PBEsol on HSE06 geometries predicts that the Zr(Hf)-Ti(Hf) associate in polar orthorhombic HfO2 in Pca2_1, no. 29 (charge +1, spin 1/2, about C1 symmetry, nucleus: Hf with 7 O at 2.02 to 2.22 Å, 3.16 Å from the atom with the most spin) (remark: hardly checked against measurements for such a metal; a lower, rearranged state exists; the electron may be partly the host's own; the isotropic part lacks core polarization) has an isotropic ¹⁷⁷Hf hyperfine coupling a of -3.92 MHz and an axial ¹⁷⁷Hf hyperfine coupling b (A∥ = a + 2b) of 0.26 MHz.